DFT results

solid Sn(C4H10Se)2Cl4 (C4H10Se has SMILES CC[Se]CC) (molecular crystal, SG P21/c, 2 f.u./primitive cell) was studied in r2SCAN+rVV10//rev-vdW-DF2 (remark: the same calculation in rev-vdW-DF2 missed its lab check on differences between like compounds), where its static sublimation energy without vibrational contributions equals 162.1 kJ/mol and its enthalpy of sublimation at 298 K equals 157.9 kJ/mol.